Computed values

- interstitial O in amorphous In-Ga oxide (In:Ga = 2:1), at a site where it rests at charge 0 as a peroxide ion, with O bonded to In at 2.26 Å, In at 2.35 Å, and O bonded to Ga at 1.93 Å, In at 2.21 Å, In at 2.40 Å: DD-PBE0 (remark: a learned potential made the glass; not checked against measurements, and a related check on crystals missed; a single hole may be bound too weakly; one site in one model; includes a lasting rearrangement of the glass) effective electron–electron correlation energy U -0.27 eV
- α-cristobalite SiO2(101) with 4.9 single silanols per nm², etch step (*O)3HfF + HCl(g) → (*O)2HfClF···*OH (HCl adding across the Hf-O back bond; Hf in place of the reacting Si atom), 1.63 nm² cell: transition-state theory on HSE06-D3(BJ)//r²SCAN+rVV10 with a ωB97M-V cluster correction (remark: r2SCAN+rVV10 missed its lab check on barriers; a lower adsorbed state, with the proton already passed, may exist) log10(k/s⁻¹) for barrier crossing from the adsorbed state at 25 °C 6.7, log10(k/s⁻¹) for barrier crossing from the adsorbed state at 250 °C 9.0, log10(k/s⁻¹) for barrier crossing from the adsorbed state at 600 °C 10.2
- carbon-doped oxide (SiCOH) with two CH3 for every three Si (amorphous Si27C18O45H54 model), reaction Si-CH3 + NH3 → Si-NH2 + CH4 of one molecule with one Si-CH3 bond, for one representative 1.83 Å Si–C bond, attacked Si coordinated by 3 O and 1 C, leaving C by 3 H and 1 Si, at 108°, 111° and 113° to the breaking bond: r²SCAN+rVV10 (remark: this method missed its lab check on reaction energies; the glass is a bond-switching model) reaction energy (relative to the gas-phase molecule and pristine glass, by-product in the gas phase, negative if exothermic) -0.79 eV
- amorphous mixed oxide of indium, gallium and zinc in the atomic proportions 1:1:4, O atom (bonded to 4 Zn; 2.82 Å from the defect) at an O vacancy (charge 0; the missing O was bonded to 1 In, 1 Ga and 2 Zn; nearest metals Ga at 1.6 Å, Zn at 1.7 Å, In at 2.4 Å, Zn at 2.6 Å and Zn at 3.3 Å): DFT (r2SCAN) (remark: not checked against measurements; a learned potential made the glass; with the core hole its sign may differ) initial-state chemical shift of the O 1s binding energy from its mean in the defect-free film -0.31 eV, defect-induced initial-state shift in the O 1s binding energy of the same atom 0.19 eV
- tetragonal HfO2:Al,Ta (P42/nmc, 12.5% Al and 12.5% Ta relative to all cations), zero pressure, one Hf24Al4Ta4O64 SQS: HSE06 on r²SCAN+rVV10 geometries (remark: the same calculation in r2SCAN+rVV10 missed its lab check; the tetragonal cell is distorted, and is tetragonal only on average) relative energy (polar Pca2_1 phase = 0) -1.9 meV per formula unit
- CH2CO + O → CHCO + OH reaction with all species adsorbed on W(110): RPBE//rev-vdW-DF2 (remark: not checked against measurements) surface reaction energy ΔE, each adsorbate in its own cell 0.53 eV
- amorphous mixed oxide of indium, gallium and zinc in the atomic proportions 3:1:2, O atom (bonded to 2 In and 1 Ga; 2.78 Å from the defect) at an O vacancy (charge +2; the missing O was bonded to 4 In; nearest metals In at 2.0 Å, In at 2.3 Å, In at 2.4 Å, In at 2.4 Å and Ga at 3.3 Å): HSE06 on r²SCAN geometries (remark: such values missed their lab check; a learned potential made the glass; includes a lasting rearrangement of the glass) oxygen-17 quadrupolar coupling C_Q 5.43 MHz
- hydroxylated m-ZrO2(-111) slab carrying 4.5 bridging OH per nm², reaction [C4H9O]* + Ru(tmm)(CO)3 → [C4H9O]Ru(tmm)(CO)2* + CO (Ru(tmm)(CO)3 = tricarbonyl(trimethylenemethane)ruthenium) at a full inhibitor layer of butanal (bound by butanal + H* → C4H9O*; 3.0 per nm²), less one molecule per cell,, surface cell area 1.33 nm²: HSE06-D3(BJ)//r²SCAN+rVV10 (remark: not checked against measurements) ΔE, separated reactants → adsorbed products 0.58 eV
- gaseous SbO2Br, name: bromodioxoantimony: ωB97M-V//ωB97X-D3(BJ) O 2p contribution to the hole orbital after ionisation without geometry relaxation 90 %, Br 4p contribution to the hole orbital after ionisation without geometry relaxation 7 %, r_rms of the orbital vacated on vertical ionisation 1.4 angstrom
- HCO adsorbed on Ir(111): r²SCAN+rVV10//rev-vdW-DF2 (remark: the same calculation in rev-vdW-DF2 missed its lab check) formation energy E_f with respect to gaseous CH4, H2O and H2 1.19 eV
- an isolated pair of neutral Cl and Cu atoms, lowest electronic state found, the interaction energy over the bare nuclei's repulsion: scalar-relativistic r²SCAN (remark: not checked against measurements) screening function of the repulsive pair potential at 0.5 Å 0.0667, screening function of the repulsive pair potential at 0.6 Å 0.0440, screening function of the repulsive pair potential at 0.7 Å 0.0280, screening function of the repulsive pair potential at 0.8 Å 0.0182, screening function of the repulsive pair potential at 0.9 Å 0.0122, screening function of the repulsive pair potential at 1 Å 0.00836
- gaseous SbPhCl2, name: dichloro(phenyl)antimony: binary-encounter-Bethe (BEB) theory on Hartree-Fock orbitals with an ωB97M-V threshold (remark: not checked against measurements) electron-impact ionisation rate coefficient for Maxwellian electrons at kT = 2 eV 6.2e-16 m³/s, electron-impact ionisation rate coefficient for Maxwellian electrons at kT = 3 eV 4.9e-15 m³/s, electron-impact ionisation rate coefficient for Maxwellian electrons at kT = 5 eV 3.1e-14 m³/s, electron-impact ionisation rate coefficient for Maxwellian electrons at kT = 10 eV 1.6e-13 m³/s
- Nb located at the Σ7 (321)[-111] symmetrical tilt grain boundary in body-centred cubic Mo, solute swapped for a Mo atom 3.6 Å from the plane of the boundary, one per 0.93 nm² of boundary area: DFT (r2SCAN) (remark: this method missed its lab check) impurity segregation energy with respect to the substitutional position in bulk Mo (negative = attractive) 0.03 eV
- ion-pair production in the gas phase (e + MgBr2 → MgBr⁺ + Br⁻ + e): B2GP-PLYP-D3(BJ)//ωB97X-D3(BJ) (remark: not checked against measurements) 0 K thermochemical limit for the reaction 8.44 eV
- OH/NH-covered β-Si3N4(0001), with 6.0 OH nm⁻² and 6.0 NH nm⁻², reaction O-H* + Ru(EtCp)2 → O-Ru(EtCp)* + EtCpH (Ru(EtCp)2 = bis(ethylcyclopentadienyl)ruthenium) at a full inhibitor layer of bis(dimethylamino)dimethylsilane (bound by SiMe2(NMe2)2 + H* → SiC4H12N* + C2H7N; 2.0 per nm²), less one molecule per cell,, 1.50 nm² periodic slab, gas held at 10 Pa: transition-state theory on rev-vdW-DF2//r²SCAN+rVV10 (remark: not checked against measurements; the slab has a lower form; with estimated vibrations) kB T² d ln k_des/dT for the gaseous product at 250 °C 1.29 eV, decadic logarithm of the rate constant for release of the gaseous product from the surface in s⁻¹ at 250 °C 7.2
- gaseous WF3Cl, name: chlorotrifluorotungsten: binary-encounter-Bethe (BEB) theory on Hartree-Fock orbitals with an ωB97M-V threshold (remark: not checked against measurements; Hartree-Fock's electronic state may differ from DFT's; a ground state's spin is unsure) total electron-impact ionization cross section at 70 eV 9.06 Å², total electron-impact ionization cross section at 100 eV 9.38 Å², total electron-impact ionization cross section at 200 eV 8.18 Å², total electron-impact ionization cross section at 500 eV 5.21 Å², total electron-impact ionization cross section at 1000 eV 3.27 Å²
- WSi2 (I4/mmm, tetragonal), C11b structure, uniaxial strain perpendicular to (110), in-plane lattice parameters fixed: RPBE (remark: past the first instability in r2SCAN) true tensile stress at 12% strain 32.9 GPa, true tensile stress at 15% strain 36.0 GPa, true tensile stress at 18% strain 38.0 GPa, true tensile stress at 21% strain 38.8 GPa, true tensile stress at 24% strain 38.8 GPa, true tensile stress at 27% strain 38.1 GPa
- phosphosilicate glass with one P to eight Si (modelled as Si32P4O74), one HF molecule, at one cell's lowest site, centred 2.23 Å from the nearest atom of the undisturbed glass, closest contact H to O 1.48 Å, at rest: r²SCAN+rVV10 (remark: the glass is a bond-switching model) ω_harm of the guest (highest mode, fixed host) 3010 cm-1, 2nd highest harmonic frequency of the guest (host atoms fixed) 940 cm-1, harmonic vibrational frequency of the guest's 3rd highest mode with the glass atoms frozen 880 cm-1, 4th highest harmonic frequency from the guest-only partial Hessian 290 cm-1, 5th highest harmonic frequency from the guest-only partial Hessian 110 cm-1, 6th highest harmonic frequency from the guest-only partial Hessian 70 cm-1
- M-phase (P21/c) HfO2 (011) film with 8 layers of metal ions and vacuum on both sides, adsorbate density 5 H2O/37 Å² on each face: r²SCAN+rVV10 (remark: not checked against measurements) ⟨M–O⟩ bond length of 3-coordinated surface O atoms 2.08 angstrom, average q_Bader of surface O bound to 3 cations -1.30 e, average M–OH bond length for surface OH coordinated to 1 cation 2.08 angstrom, average Bader charge on surface OH species coordinated to 1 metal atom -0.69 e, average M–OH bond length for surface OH coordinated to 2 cations 2.14 angstrom, average q_Bader of surface OH bound to 2 cations -0.68 e
- Si, Nb interstitial (Nb_i), q = +1, S = 1, approx. C3v: r²SCAN on HSE06 geometries (remark: sensitive to the k-mesh) total niobium spin population 0.73 electrons, total silicon spin population 1.26 electrons
- amorphous Al2O3 surface of 7.2 OH/nm² carrying the O-MoOCl3* product of the MoOCl4 step O-H* + MoOCl4 → O-MoOCl3* + HCl, reaction MoOCl3* + H2 → MoHCl3(OH)*, 1.11 nm² periodic slab, gas held at 10 Pa: transition-state theory on ωB97M-V//r²SCAN+rVV10 (remark: not checked against measurements; one patch of a glass that a learned potential made; the product can fall back, so it assumes a further step that takes 1 s; the slab has a lower form; with estimated vibrations) log10 of the net rate per site in s⁻¹ at 150 °C, ignoring competing reactions -20.7, log10 of the net rate per site in s⁻¹ at 250 °C, ignoring competing reactions -16.3, log10 of the net rate per site in s⁻¹ at 350 °C, ignoring competing reactions -14.2, log10 of the net rate per site in s⁻¹ at 450 °C, ignoring competing reactions -13.8
- a-SiOC (9 at.% C, H-free, Si42C10O64 supercell), reaction Si-C + HF → Si-F + H-C of one molecule with one Si-C bond, at one 1.89 Å bond picked as typical, with the attacked Si bonded to 3 O and 1 C, and the leaving C to 4 Si at angles of 107°, 114° and 117° to the bond, in the product: r²SCAN+rVV10 (remark: the glass is a bond-switching model) q_Bader(attacked Si) 3.25 e, q_Bader(leaving C) -2.11 e, QTAIM charge of the molecule's F atom -0.86 e, AIM charge on the hydrogen atom being transferred 0.01 e
- reaction Ru(EtCp)(dmpd)* + H* → Ru(EtCp)* + Hdmpd* on Ru(10-11), Hdmpd: 2,4-dimethyl-1,3-pentadiene, dmpd: 2,4-dimethylpentadienyl: optB88-vdW//rev-vdW-DF2 (remark: this method puts whole depositions too far uphill) surface reaction energy ΔE, each adsorbate in its own cell -2.92 eV
- gas-phase ion-pair formation e⁻ + ZnCl2(NHMe2) → ZnCl(NHMe2)⁺ + Cl⁻ + e⁻: ωB97M-V//ωB97X-D3(BJ) (remark: not checked against measurements) 0 K thermochemical limit for the reaction 6.92 eV